{"formula": "GeSi11", "sg": "Pmm2, orthorhombic", "case": "neutral vacant Si site (site 5 of 7), 24-atom supercell, Ge-rich conditions", "xc": "r²SCAN", "E_form [eV]": 3.6}